DFT results

crystal  space group  system  method  result
rhombohedral Ti15YO24  R-3  double counting: following, bands: pbesol, kelvin: 600  PBEsol+DMFT at 600 K, paramagnetic  calculated energy gap of the paramagnetic state from dynamical mean-field theory 0.3 eV; max. long-lived local moment mz (DMFT, PM phase) 0.95 μB; max. local √⟨m_z²⟩ (DMFT) 1.33 μB
hexagonal Al2Co3Y  P6/mmm  -  GGA-PBEsol  mass per unit volume 6.19 g/cm^3; N(EF) 0.86 per eV per atom
tetragonal MnCs3Cl5  I4/mcm  (101) surface  r²SCAN+U+rVV10  surface energy 0.25 J m-2
Zn2AuInO4  R-3m  -  r2SCAN meta-GGA  average volume per atom 13.2 Å³ per atom
CdFe2S4  I-42m  -  HSE06 hybrid DFT  calculated electronic band gap 1.74 eV
trigonal Fe4Co2O9  P-3c1  -  r2SCAN meta-GGA  E_form -1.52 eV per atom
monoclinic WLaSr3N5  P2_1/c  -  r2SCAN meta-GGA  mass per unit volume 5.96 g/cm^3; E_coh 5.33 eV per atom
LuY7Cu8Ge8  P3m1  no spin  r²SCAN+rVV10  E_form -0.77 eV per atom